Simulation summary

crystal & symmetry & system & functional & result \\
\hline
ZrPbTl₂Se₄ & C2/c & - & r²SCAN & D_calc 7.38 g/cm^3; energy relative to competing phases -10 meV/atom; cohesive energy per atom 3.82 eV atom⁻¹ \\
Cd₃₂Te₃₂Cl & P4̄3m & NM calculation & r²SCAN+rVV10 & D_calc 5.74 g/cm^3; cohesive energy per atom 2.41 eV atom⁻¹; Fermi-level density of states 0.204 per eV per atom \\